First-principles data

GGA-PBEsol predicts that ScAl$_{3}$O$_{6}$ [R3] (-1.5% biaxial strain in the (0001) plane) has a length of lattice vector a of 4.847 Å, a lattice constant c of 13.36 Å, a mass density of 4.068 g/cc, a mean nearest-neighbor separation of 1.872 Å, a shortest O–neighbor distance in the first coordination shell of 1.846 Å and a maximum first-shell O–neighbour separation r$_{max}$ of 2.189 Å.